Computed values

YMnSb₂ in No. 129 by r2SCAN => electronic density of states near the Fermi level (within about 0.2 eV) 0.655 states/eV per atom, maximum spin magnetic moment on a single atom 3.962 μ_B
Ge₃Si₄C₃ in No. 160, pressure: 3 GPa by PBEsol => electronic density of states near the Fermi level (within about 0.2 eV) 0.186 states/eV per atom
fluorite AmO₂ by PBEsol (remark: doubtful) => electronic density of states near the Fermi level (within about 0.2 eV) 0.965 states/eV per atom, average band velocity magnitude at EF 1.906 10⁵ m/s, near-EF spin polarization 100 %
FeCo₃Ge in No. 63, pressure: 2 GPa by r2SCAN => electronic density of states near the Fermi level (within about 0.2 eV) 0.527 states/eV per atom, near-EF spin polarization -37.68 %, maximum spin magnetic moment on a single atom 3.038 μ_B
BaSrAgCuO₄ in No. 47 by MGGAC => electronic density of states near the Fermi level (within about 0.2 eV) 0.153 states/eV per atom
Sn₂Hg₂SeTe₃ in No. 166, at the lattice parameters of Pb₂Hg₂SeTe₃ by BEEF-vdW => electronic density of states near the Fermi level (within about 0.2 eV) 0.362 states/eV per atom
VNbCo6 in P-6m2 by r2SCAN => electronic density of states near the Fermi level (within about 0.2 eV) 0.769 states/eV per atom
CoNi₄Al₅ in No. 156, pressure: 2 GPa by HSE06 => electronic density of states near the Fermi level (within about 0.2 eV) 0.305 states/eV per atom, near-EF spin polarization -16.68 %, maximum spin magnetic moment on a single atom 1.806 μ_B